## Cl3 Cs1 Li2 (space group Pbcn)
r²SCAN+rVV10 results
unsigned quadrupole coupling constant (QCC) of Li: 0.048 MHz
highest Li NQR frequency: 0.024 MHz

## CaScAu4Ga2 (space group R-3m)
r2SCAN results
unsigned quadrupole coupling constant (QCC) of Sc: 0.862 MHz
highest Sc NQR frequency: 0.185 MHz
main component Vzz of the EFG tensor at Ga: 5.32 ×10²¹ V/m²
(Vxx − Vyy)/Vzz at the Ga site: 0.00
unsigned quadrupole coupling constant (QCC) of Ga: 22.0 MHz
highest Ga NQR frequency: 11.0 MHz

## Ba1 O7 P2 Rb2 (space group R32)
r2SCAN results
unsigned quadrupole coupling constant (QCC) of Ba: 68.4 MHz
highest Ba NQR frequency: 34.2 MHz
main component Vzz of the EFG tensor at P: 7.87 ×10²¹ V/m²
(Vxx − Vyy)/Vzz at the P site: 0.00

## Ba2Pd6PtGe (space group C2/m)
r2SCAN results
unsigned quadrupole coupling constant (QCC) of Ge: 64.8 MHz
highest Ge NQR frequency: 10.8 MHz

## As1 B1 Ba1 O5 (space group P3121)
r2SCAN results
unsigned quadrupole coupling constant (QCC) of B: 0.747 MHz
highest B NQR frequency: 0.415 MHz
main component Vzz of the EFG tensor at As: 12.4 ×10²¹ V/m²
(Vxx − Vyy)/Vzz at the As site: 0.97
unsigned quadrupole coupling constant (QCC) of As: 93.1 MHz
highest As NQR frequency: 53.3 MHz

## Bi2CoTiO6 (space group Pm)
r²SCAN+U results
unsigned quadrupole coupling constant (QCC) of Ti: 6.66 MHz
highest Ti NQR frequency: 1.28 MHz

## C28H28CoN2O6 (space group P-1)
r²SCAN+rVV10 results
unsigned quadrupole coupling constant (QCC) of Co: 118 MHz
highest Co NQR frequency: 23.7 MHz

## paraelectric SbSI (space group Pnma)
r²SCAN+rVV10 results
unsigned quadrupole coupling constant (QCC) of S: 11.6 MHz
highest S NQR frequency: 6.56 MHz
main component Vzz of the EFG tensor at I: -32.3 ×10²¹ V/m²
(Vxx − Vyy)/Vzz at the I site: 0.51
unsigned quadrupole coupling constant (QCC) of I: 537 MHz
highest I NQR frequency: 154 MHz

## La2CoNi (space group R3m)
r²SCAN+rVV10 results
unsigned quadrupole coupling constant (QCC) of Ni: 4.27 MHz
highest Ni NQR frequency: 2.13 MHz

## CrB-type MnB
r2SCAN results
unsigned quadrupole coupling constant (QCC) of B: 0.086 MHz
highest B NQR frequency: 0.045 MHz

## Co1 Pd1 V2 (space group P4/mmm)
r2SCAN results
unsigned quadrupole coupling constant (QCC) of Co: 14.8 MHz
highest Co NQR frequency: 2.83 MHz
main component Vzz of the EFG tensor at Pd: 3.94 ×10²¹ V/m²
(Vxx − Vyy)/Vzz at the Pd site: 0.13
unsigned quadrupole coupling constant (QCC) of Pd: 62.8 MHz
highest Pd NQR frequency: 18.8 MHz

## Ga3 Ge2 Rh1 Zr3 (space group P-62m)
r2SCAN results
unsigned quadrupole coupling constant (QCC) of Ge: 44.8 MHz
highest Ge NQR frequency: 7.47 MHz

## CaCrO3 (space group Pnma)
r²SCAN+U results
unsigned quadrupole coupling constant (QCC) of Cr: 23.0 MHz
highest Cr NQR frequency: 11.9 MHz

## Ga1 Zn11 Zr1 (space group C2/m)
r2SCAN results
unsigned quadrupole coupling constant (QCC) of Ga: 7.22 MHz
highest Ga NQR frequency: 3.63 MHz

## C10H4Cl8N2Zn (space group P42nm)
r²SCAN+rVV10 results
unsigned quadrupole coupling constant (QCC) of N: 3.01 MHz
highest N NQR frequency: 2.27 MHz
main component Vzz of the EFG tensor at H: 2.74 ×10²¹ V/m²
(Vxx − Vyy)/Vzz at the H site: 0.09
unsigned quadrupole coupling constant (QCC) of H: 0.189 MHz
highest H NQR frequency: 0.146 MHz

## Ba2 Cu1 Hf1 Se5 (space group Cmc21)
r²SCAN+rVV10 results
unsigned quadrupole coupling constant (QCC) of Hf: 1197 MHz
highest Hf NQR frequency: 253 MHz

## Al2 Ca2 Ga3 (space group C2/m)
r2SCAN results
unsigned quadrupole coupling constant (QCC) of Al: 7.55 MHz
highest Al NQR frequency: 2.17 MHz

## Ge4 Ir3 Pd1 Sr2 (space group P-4m2)
r2SCAN results
unsigned quadrupole coupling constant (QCC) of Pd: 128 MHz
highest Pd NQR frequency: 38.5 MHz

## Cl6 Co1 K2 Li1 (space group P-3m1)
r²SCAN+U+rVV10 results
unsigned quadrupole coupling constant (QCC) of Li: 0.030 MHz
highest Li NQR frequency: 0.015 MHz
main component Vzz of the EFG tensor at Co: 0.20 ×10²¹ V/m²
(Vxx − Vyy)/Vzz at the Co site: 0.00
unsigned quadrupole coupling constant (QCC) of Co: 2.06 MHz
highest Co NQR frequency: 0.441 MHz

## N1 Nb1 Pt1 Ti2 (space group P4/mmm)
r2SCAN results
unsigned quadrupole coupling constant (QCC) of Nb: 96.8 MHz
highest Nb NQR frequency: 16.1 MHz
main component Vzz of the EFG tensor at N: -0.10 ×10²¹ V/m²
(Vxx − Vyy)/Vzz at the N site: 0.00
unsigned quadrupole coupling constant (QCC) of N: 0.051 MHz
highest N NQR frequency: 0.038 MHz

## B1 Mg2 O5 Ti1 (space group Pbam)
r²SCAN+U results
unsigned quadrupole coupling constant (QCC) of B: 2.74 MHz
highest B NQR frequency: 1.37 MHz

## Ge1 La5 Pd2 (space group I4/mcm)
r2SCAN results
unsigned quadrupole coupling constant (QCC) of Ge: 14.2 MHz
highest Ge NQR frequency: 2.37 MHz

## In1 O4 Ru1 (space group P21/c)
r2SCAN results
unsigned quadrupole coupling constant (QCC) of Ru: 81.3 MHz
highest Ru NQR frequency: 23.9 MHz

## Cu1 La2 Pd4 Sb3 (space group P-4m2)
r2SCAN results
unsigned quadrupole coupling constant (QCC) of Cu: 17.7 MHz
highest Cu NQR frequency: 8.86 MHz

## Ba2 In1 O1 Sb1 (space group P21/m)
r²SCAN+rVV10 results
unsigned quadrupole coupling constant (QCC) of Sb: 208 MHz
highest Sb NQR frequency: 62.3 MHz
main component Vzz of the EFG tensor at O: 5.67 ×10²¹ V/m²
(Vxx − Vyy)/Vzz at the O site: 0.33
unsigned quadrupole coupling constant (QCC) of O: 3.51 MHz
highest O NQR frequency: 1.03 MHz

## Ca1 Cl2 Eu1 H2 O2 (space group P3m1)
r2SCAN results
unsigned quadrupole coupling constant (QCC) of Eu: 323 MHz
highest Eu NQR frequency: 96.9 MHz

## Pd2 Ta1 Ti3 (space group P4/mmm)
r2SCAN results
unsigned quadrupole coupling constant (QCC) of Pd: 81.1 MHz
highest Pd NQR frequency: 24.3 MHz

## Ca3 Cl8 Mn1 (space group R-3m)
r²SCAN+U+rVV10 results
unsigned quadrupole coupling constant (QCC) of Mn: 9.60 MHz
highest Mn NQR frequency: 2.88 MHz

## Cr1 Mn1 Ni2 (space group I4/mmm)
r2SCAN results
unsigned quadrupole coupling constant (QCC) of Mn: 8.35 MHz
highest Mn NQR frequency: 2.50 MHz
main component Vzz of the EFG tensor at Ni: 0.54 ×10²¹ V/m²
(Vxx − Vyy)/Vzz at the Ni site: 0.00
unsigned quadrupole coupling constant (QCC) of Ni: 2.13 MHz
highest Ni NQR frequency: 1.07 MHz

## Cr1 O4 Zn1 (space group Cmcm)
r2SCAN results
unsigned quadrupole coupling constant (QCC) of Cr: 4.23 MHz
highest Cr NQR frequency: 2.44 MHz

## Cl1 Cu3 O8 Se2 Y1 (space group Pmmn)
r²SCAN+U results
unsigned quadrupole coupling constant (QCC) of Cl: 10.0 MHz
highest Cl NQR frequency: 5.01 MHz

## Ga1 Mn2 Pd8 (space group Immm)
r2SCAN results
unsigned quadrupole coupling constant (QCC) of Ga: 5.57 MHz
highest Ga NQR frequency: 2.88 MHz